Computed values

With PET-OMAD-S (machine-learned potential), we obtain for MgCu2HfTe4 (I-42m) (under biaxial strain of -1% in the (001) plane) an energy relative to the unstrained cell of 0.758 meV/atom and a mean in-plane stress, positive in tension of -0.422 GPa.

With MACE-MPA-0+D3(BJ) (machine-learned potential), we obtain for InAlPAs (Pmm2) (-3.6% equibiaxial strain in (010), other strain components zero) an energy relative to the unstrained cell of 39.57 meV/atom and a mean in-plane stress, positive in tension of -7.839 GPa.

Calculations on HfPt2Au (I4/mmm) (+1% biaxial strain in the (001) plane, other dimensions held) with PET-MAD-S 1.6 (machine-learned potential) yield an energy relative to the unstrained cell of 4.115 meV/atom and a mean in-plane stress, positive in tension of 3.866 GPa.

With TPSS, we obtain for RbMgBi (P4/nmm) (-2.25% equibiaxial strain in (110), other strain components zero) an energy relative to the unstrained cell of 5.377 meV/atom and a mean in-plane stress, positive in tension of -1.105 GPa.